First-principles data

V4CuGaC2 [P-6m2] by r²SCAN -> Im ε_inter at ħω = 3 eV 14, Im ε_inter at ħω = 5 eV 12
cesium indium neptunium bromide CsIn2NpBr6 [R3, rhombohedral] by r2SCAN+U -> local magnetic moment on Np 3.77 μ_B
MgBeTe2 [Pmn21] by r2SCAN+rVV10 shifted to the HSE06 gap -> index of refraction for a-polarized light (589 nm) 2.58, refractive index for 589 nm light polarised parallel to the b-axis 2.61, index of refraction along c at a wavelength of 589 nm 2.59
strontium nickel palladium arsenide Sr2NiPd3As4 [P-4m2, tetragonal] by r²SCAN -> Im ε_inter at ħω = 3 eV 5.8, Im ε_inter at ħω = 5 eV 7.4